Within r2SCAN, MnRu$_5$Al$_6$ (No. 71) is found to have a Mn 3d orbital occupancy per atom of 5.6, an occupied Mn 3d band center relative to the Fermi level of -2.84 eV, a Ru 4d orbital occupancy per atom of 7.7, an occupied Ru 4d band center relative to the Fermi level of -2.18 eV, an Al 3p orbital occupancy per atom of 2.0 and an occupied Al 3p band center relative to the Fermi level of -3.77 eV.

Within r²SCAN+rVV10, C$_{13}$H$_{16}$N$_2$O$_2$ (No. 9) is found to have a N 2p orbital occupancy per atom of 3.5 and a centroid of the occupied N 2p PDOS (E$_{VBM}$ = 0) of -4.93 eV.

Within r2SCAN, TaZn2 (Fd-3m) is found to have a density of states at the Fermi level with spin-orbit coupling of 0.40 per eV per atom and a cohesive energy including spin-orbit coupling of 3.64 eV per atom.

LaHf$_5$ (No. 189) was studied in r2SCAN, where its ħω_p equals 2.66 eV, its root mean square (RMS) electron velocity on the Fermi surface equals 2.68 ×10⁵ m/s, its bulk resistivity × electron mean free path equals 20.8 ×10⁻¹⁶ Ω m², its lowest Drude plasma frequency equals 2.38 eV, its maximum plasma frequency equals 2.79 eV and its best-axis ρλ equals 19.5 ×10⁻¹⁶ Ω m².

C$_4$H$_3$KN$_2$O$_4$ (No. 15) was studied in r²SCAN+rVV10, where its effective mass m$_n$* for electrons 37° away from the c axis equals 2.2 m_e, its conduction-band effective mass 37° off the bc-plane normal equals 12 m_e and its electron effective mass along [010] equals 46 m_e.

Within r2SCAN, Pd$_2$PtSn$_2$ (No. 36) is found to have a width of the hyperbolic region of 0.00 eV and an avg. Im ε$_{inter}$ for λ from 800 to 2500 nm of 28.

Within r2SCAN, the 119Sn Mössbauer spectrum of Na2ZnSnO4 (P2/m) is found to have a Sn IS vs. CaSnO$_3$ or SnO$_2$ of 0.31 mm/s, a quadrupole splitting ΔE$_Q$ of Sn of 0.93 mm/s, a main component V$_{zz}$ of the EFG tensor at Sn of -10.6 ×10²¹ V/m² and an EFG asymmetry (Sn) of 0.61.

IrPS (No. 29) was studied in r2SCAN, where its ⟨q$_{Bader}$⟩(Ir) equals 0.19 e, its ⟨q$_{Bader}$⟩(P) equals 0.36 e and its ⟨q$_{Bader}$⟩(S) equals -0.54 e.